First-principles data

formula	system	method	remark	result
amorphous HfO2 with 6.7 OH per nm²	reaction HfCl4 → HfCl3* + Cl* at a full inhibitor layer of isopropanol (bound by iPrOH + OH* → C3H7O* + H2O; 5.0 per nm²), 1.19 nm² cell, gas at 10 Pa	transition-state theory on r2SCAN+rVV10	not checked against measurements; from a constrained structure, not a true saddle; includes a rearrangement of the surface; one patch of a glass that a learned potential made; other bonds change too; the product can fall back, so it assumes a further step that takes 1 s; with estimated vibrations	log10 of the net rate per site in s⁻¹, ignoring competing reactions (150 °C) -10.7; log10 of the net rate per site in s⁻¹, ignoring competing reactions (250 °C) -9.0; log10 of the net rate per site in s⁻¹, ignoring competing reactions (350 °C) -8.5
pristine (100) surface of TiN	reaction [C6H5O3P]H* + MoCl5 → [C6H5O3P]MoCl4* + HCl at a full inhibitor layer of phenylphosphonic acid (bound by PhPO3H2 → PC6H6O3* + ½ H2; 4.5 per nm²), 1.78 nm² slab cell, gas phase at 10 Pa	transition-state theory on r2SCAN+rVV10	not checked against measurements; each molecule is taken to wait as the bound ion; from a constrained structure, not a true saddle; the adsorbed precursor is ionized, so this holds only at about one per cell; the final products' energy is unknown; with estimated vibrations	log10 of the net rate per site in s⁻¹, ignoring competing reactions (250 °C) -21.5; log10 of the net rate per site in s⁻¹, ignoring competing reactions (400 °C) -14.4; log10 of the net rate per site in s⁻¹, ignoring competing reactions (550 °C) -11.5
Mo(110)-(2×1)-O (0.5 ML, threefold hollow sites)	reaction MoO2Cl2 → MoOCl2* + O*, 1.12 nm² slab cell, gas phase at 10 Pa	transition-state theory on rev-vdW-DF2//r2SCAN+rVV10	this method missed its lab check on sticking probabilities; a bond of the adsorbed molecule is much longer than in the gas; a higher saddle may lie on the way; the product can fall back, so it assumes a further step that takes 1 s; with estimated vibrations	log10 of the net rate per site in s⁻¹, ignoring competing reactions (150 °C) 1.6; log10 of the net rate per site in s⁻¹, ignoring competing reactions (250 °C) 1.4; log10 of the net rate per site in s⁻¹, ignoring competing reactions (350 °C) 1.2; log10 of the net rate per site in s⁻¹, ignoring competing reactions (450 °C) 0.8
bare Cu(111)	reaction HfCl4 → HfCl3* + Cl* at a full inhibitor layer of benzoic acid (bound by PhCOOH → C7H5O2* + ½ H2; 5.4 per nm²), less one molecule per cell,, 1.48 nm² cell, gas at 10 Pa	transition-state theory on rev-vdW-DF2//r2SCAN+rVV10	not checked against measurements; from a constrained structure, not a true saddle; the inhibitors move aside, over an unknown barrier; the product can fall back, so it assumes a further step that takes 1 s; the top may be a constrained point on the way into the layer; with estimated vibrations	log10 of the net rate per site in s⁻¹, ignoring competing reactions (150 °C) -14.8; log10 of the net rate per site in s⁻¹, ignoring competing reactions (250 °C) -14.2; log10 of the net rate per site in s⁻¹, ignoring competing reactions (350 °C) -13.9
amorphous SiO2 with 4.1 OH per 100 Å² of surface	reaction Si(OH)(OtBu)3 → C12H27O4Si* + H* (by O-H scission; Si(OH)(OtBu)3 = tris(tert-butoxy)(hydroxy)silane) at a full inhibitor layer of (dimethylamino)trimethylsilane (bound by SiMe3(NMe2) + H* → SiC3H9* + C2H7N; 2.8 per nm²), less one molecule per cell,, 1.45 nm² slab cell, gas phase at 10 Pa	transition-state theory on ωB97M-V//r2SCAN+rVV10	not checked against measurements; one patch of a glass that a learned potential made; the slab has a lower form; with estimated vibrations	log10 of the net rate per site in s⁻¹, ignoring competing reactions (150 °C) -11.1; log10 of the net rate per site in s⁻¹, ignoring competing reactions (250 °C) -9.7; log10 of the net rate per site in s⁻¹, ignoring competing reactions (350 °C) -8.7
clean Ru(0001) surface	reaction CoCp2 → Co(C5H5)* + C5H5* (CoCp2 = bis(cyclopentadienyl)cobalt) at a full inhibitor layer of bis(dimethylamino)dimethylsilane (bound by SiMe2(NMe2)2 → SiC6H17N2* + ½ H2; 1.9 per nm²), 1.57 nm² slab cell, gas phase at 10 Pa	transition-state theory on rev-vdW-DF2//r2SCAN+rVV10	not checked against measurements; from a constrained structure, not a true saddle; the inhibitors move aside, over an unknown barrier; the product can fall back, so it assumes a further step that takes 1 s; with estimated vibrations	log10 of the net rate per site in s⁻¹, ignoring competing reactions (150 °C) -19.2; log10 of the net rate per site in s⁻¹, ignoring competing reactions (250 °C) -18.4; log10 of the net rate per site in s⁻¹, ignoring competing reactions (350 °C) -17.8
clean W(110) surface	reaction C2F3O* + H2O → C2HF3O + OH* at a full inhibitor layer of CF3COOH (bound by CF3COOH → C2OF3* + O* + ½ H2; 3.4 per nm²), 1.48 nm² slab cell, gas phase at 10 Pa	transition-state theory on optB88-vdW//r2SCAN+rVV10	r2SCAN+rVV10 missed its lab check on layers' densities and losses; the loss may only thin the layer	log10 of the net rate per site in s⁻¹, ignoring competing reactions (150 °C) -1.0; log10 of the net rate per site in s⁻¹, ignoring competing reactions (250 °C) -0.2; log10 of the net rate per site in s⁻¹, ignoring competing reactions (350 °C) -0.1; log10 of the net rate per site in s⁻¹, ignoring competing reactions (450 °C) -0.1
Cl-terminated Si(100)-(2×1), one Cl per surface dimer atom	reaction RuCp2 → Ru(C5H5)* + C5H5* (opening one of the surface's Si-Si bonds; RuCp2 = bis(cyclopentadienyl)ruthenium), 1.18 nm² slab cell, gas phase at 10 Pa	transition-state theory on HSE06-D3(BJ)//r2SCAN+rVV10	r2SCAN+rVV10 missed its lab check on sticking probabilities; the product can fall back, so it assumes a further step that takes 1 s; with estimated vibrations	log10 of the net rate per site in s⁻¹, ignoring competing reactions (150 °C) -48.7; log10 of the net rate per site in s⁻¹, ignoring competing reactions (250 °C) -41.9; log10 of the net rate per site in s⁻¹, ignoring competing reactions (350 °C) -37.3; log10 of the net rate per site in s⁻¹, ignoring competing reactions (450 °C) -33.9